Within r2SCAN meta-GGA, NaErGeO4 (Pnma) is found to have a bulk over shear modulus of 1.95, a longitudinal sound speed of 5.46 km/s, a transverse sound speed of 3.01 km/s, a mean sound speed of 3.36 km/s, a Debye temperature of 420 K and a minimum lattice thermal conductivity of 1.1 W/(m K).

Within r2SCAN meta-GGA, WNi2Rh3 (Cmmm) is found to have an electrons per atom (filled shells, W 5d) of 4.8, a band centre from the Fermi level (filled shells, W 5d) of -3.78 eV, an electrons per atom (filled shells, Ni 3d) of 8.7, a band centre from the Fermi level (filled shells, Ni 3d) of -2.09 eV, an electrons per atom (filled shells, Rh 4d) of 8.3 and a band centre from the Fermi level (filled shells, Rh 4d) of -3.24 eV.

LaPd2F8 (C2/m) was studied in r2SCAN meta-GGA, where its energy above hull equals 49 meV/atom, its cohesive energy equals 4.26 eV/atom and its density equals 5.11 g/cm³.

AgZn2Te3 (Cc) was studied in r2SCAN+rVV10, where its volume equals 29 Å³/atom.